DFT results

formula, symmetry, method, result
hexagonal Zr6IrGe2, "P-62m, #189", r2SCAN meta-GGA, unscreened plasma energy of free electrons 3.14 eV; least unscreened plasma energy over polarisations 2.41 eV; lowest plasmon 17.52 eV; plasmonic quality −ε1/ε2 at 633 nm 0.00; sunlight absorbed by an opaque piece 42 %; daylight through a 10 nm film 23 %
tetragonal LaIr4Zn8, "I4/mmm, #139", r2SCAN meta-GGA, unscreened plasma energy of free electrons 4.55 eV; least unscreened plasma energy over polarisations 3.64 eV; lowest plasmon 13.55 eV; plasmonic quality −ε1/ε2 at 633 nm 0.51; sunlight absorbed by an opaque piece 38 %; daylight through a 10 nm film 42 %
tetragonal Zr4CuZn, "I422, #97", r2SCAN meta-GGA, unscreened plasma energy of free electrons 3.03 eV; least unscreened plasma energy over polarisations 2.69 eV; lowest plasmon 16.11 eV; plasmonic quality −ε1/ε2 at 633 nm 0.45; sunlight absorbed by an opaque piece 35 %; daylight through a 10 nm film 22 %
monoclinic Sn6As5, "C2/m, #12", r2SCAN+rVV10, unscreened plasma energy of free electrons 4.86 eV; least unscreened plasma energy over polarisations 4.21 eV; lowest plasmon 15.48 eV; plasmonic quality −ε1/ε2 at 633 nm 0.36; sunlight absorbed by an opaque piece 29 %; daylight through a 10 nm film 12 %
hexagonal AuBi, "P63/mmc, #194", r2SCAN+rVV10, unscreened plasma energy of free electrons 8.41 eV; least unscreened plasma energy over polarisations 8.27 eV; lowest plasmon 11.00 eV; plasmonic quality −ε1/ε2 at 633 nm 0.91; sunlight absorbed by an opaque piece 26 %; daylight through a 10 nm film 34 %
monoclinic Ag4SbSe4, "C2/m, #12", r2SCAN+rVV10, unscreened plasma energy of free electrons 2.82 eV; least unscreened plasma energy over polarisations 1.57 eV; lowest plasmon 14.47 eV; sunlight absorbed by an opaque piece 59 %; daylight through a 10 nm film 32 %; width of hyperbolic range 0.39 eV
Sc3Ni8Al, R3m, r2SCAN meta-GGA, unscreened plasma energy of free electrons 2.97 eV; least unscreened plasma energy over polarisations 2.66 eV; lowest plasmon 12.34 eV; plasmonic quality −ε1/ε2 at 633 nm 0.45; sunlight absorbed by an opaque piece 36 %; daylight through a 10 nm film 25 %
rhombohedral Pt2AgZn, "R-3m, #166", r2SCAN meta-GGA, unscreened plasma energy of free electrons 7.31 eV; least unscreened plasma energy over polarisations 7.02 eV; plasmonic quality −ε1/ε2 at 633 nm 0.54; sunlight absorbed by an opaque piece 32 %; daylight through a 10 nm film 34 %; width of hyperbolic range 0.00 eV